Calculated properties

Within r2SCAN on r2SCAN+rVV10 geometries, a surface Si atom (bonded to 4 O, and to O of the adsorbate; 1.5 Å below the adsorbate-free surface's top heavy atom) beside intact adsorbed BuPO3H2 on dried a-SiO₂ slab with a free OH coverage of 1.4 nm⁻² and strained Si exposed at the surface (0.69 nm⁻² coverage) (remark: one small patch, and a learned potential made the glass; the surface is metastable, as it has a lower form; at best metastable, as a reacted form is lower) is found to have a Q_Bader of Si (ground state) of 3.23 e and a Bader charge on Si in the core-hole state, including the charge of the hole of 3.36 e.
A Si atom (in Cl5Si2; bonded to 2 Cl and Si, and to Si of the surface) of the adsorbed product of the step Si-H* + Si2Cl6 → Si-Si(SiCl3)Cl2* + HCl (SiCl3 = trichlorosilyl) on H–Si(100)(2×1) with one Si–H bond per dimer atom (0.85 nm⁻² coverage) was studied in r2SCAN on r2SCAN+rVV10 geometries (remark: the product may have lower forms), where its Q_Bader of Si (ground state) equals 1.33 e, its Bader charge on Si in the core-hole state, including the charge of the hole equals 0.34 e and its increase in the adsorbate's Bader electron population with the core hole (an overestimate of the charge transfer) equals 0.62.